Computed values

hydroxylated monoclinic HfO2(-111), with 2.3 terminal OH, 2.3 bridging OH and 2.3 H2O per nm², recoil ejection of OH from the surface, 8.088 eV center-of-mass recoil of OH along the outward normal, with its O atom 0.56 Å below the highest atom and 1 O-Hf bond to the substrate, cell area 1.31 nm², T = 0 K, one trajectory / r²SCAN molecular dynamics (remark: the fragment may still share charge with the slab where its flight was stopped) / normal translational energy of OH at t = 50.29 fs 2.45 eV / normal translational energy of OH at t = 59.24 fs 2.13 eV / normal translational energy of OH at t = 70.11 fs 1.93 eV / normal translational energy of OH at t = 81.09 fs 1.79 eV